When the Zn(Mn) defect in theta-manganese mononitride (substitution level 1/16) is calculated with HSE06, the electronic DOS in a window of about ±0.4 eV centered on the Fermi energy is 0.194 states/eV per atom, the spin polarisation near the Fermi level is 9.32 %, the net spin magnetisation per cell is 4.758 Bohr magnetons and the maximum local spin moment is 3.740 Bohr magnetons. We ran HSE06 on the (101) surface of MgSc5Zn4 [P4/mmm] (9.7 Å film) and found that its electron work function is 3.61 eV. When a (110)-oriented Nb2WCrC2 surface [P4mm] (4.4 Å thick film) is calculated with PBEsol, the calculated bandgap energy is 0.00 eV. We ran r2SCAN on a (111)-oriented PdZn3 surface [Pm-3m] (6.6 Å thick film) and found that its electron work function is 4.74 eV. We ran PBEsol on the Ru(Ir) defect in ZrTaIr2 [P4/mmm] (substitution level 1/16) and found that its substitution energy E_sub is 0.58 eV. We ran PBEsol on a (100)-oriented Ni3Cu2Al5 surface [Cmmm] (8.1 Å thick film) and found that its electron work function is 4.74 eV. We ran HSE06 on V2CoRu [P4/mmm] and found that its calculated bandgap energy is 0.00 eV. We ran HSE06 on the Zn(Na) (q = 0) defect in CaIrO3-type sodium zinc fluoride (simulation box of 30 atoms) and found that its calculated largest energy gap near the Fermi level is 4.565 eV, its calculated E_LUMO − E_HOMO is 0.480 eV, its net spin magnetisation per cell is 1 Bohr magnetons and its maximum local spin moment is 0.392 Bohr magnetons. When the Co(B) (q = 0) defect (site 1 of 2) in MgScCo4B4 [P4/mmm] (simulation box of 40 atoms) is calculated with HSE06, the electronic DOS in a window of about ±0.4 eV centered on the Fermi energy is 0.284 states/eV per atom. We ran r2SCAN on lanthanum disulfide [Pnma] and found that its calculated largest energy gap near the Fermi level is 0.918 eV and its calculated E_LUMO − E_HOMO is 0.918 eV. When a (001)-cut slab of Ti2Rh3 (t ≈ 8 Å, outermost Rh atoms replaced with Co) is calculated with MS0 (remark: doubtful), the electronic DOS in a window of about ±0.2 eV centered on the Fermi energy is 0.525 states/eV per atom, the spin polarisation near the Fermi level is 22.55 % and the maximum local spin moment is 1.429 Bohr magnetons. When a (010)-oriented IrPTe surface [Pca2_1] (12.1 Å thick film) is calculated with LDA, the E_vac − E_CBM is 4.61 eV.